{"compound": "MgAl2O4", "space_group": "Fd-3m", "system": "spinel, uniaxial-stress tension along [110]", "method": "HSE06 on r2SCAN geometries", "remark": "past the first instability in r2SCAN; on a coarse k-mesh that may miss the band edges", "band gap (at r2SCAN's highest stress) [eV]": 4.87}
{"compound": "InAs", "space_group": "F-43m", "system": "(111)[1-10] shear loading, all other σ_ij = 0", "method": "HSE06 on r2SCAN geometries", "remark": "on a coarse k-mesh that may miss the band edges", "band gap (at r2SCAN's highest stress) [eV]": 0.07}
{"compound": "CuI", "space_group": "F-43m", "system": "(111)[-1-12] shear loading, all other σ_ij = 0", "method": "HSE06 on r2SCAN geometries", "remark": "on a coarse k-mesh that may miss the band edges", "band gap (at r2SCAN's highest stress) [eV]": 2.36}
{"compound": "SiO2", "space_group": "P42/mnm", "system": "rutile-type, [110] uniaxial tension, all other stress components relaxed", "method": "HSE06 on r2SCAN geometries", "remark": "past the first instability in r2SCAN; on a coarse k-mesh that may miss the band edges", "band gap (at r2SCAN's highest stress) [eV]": 6.32}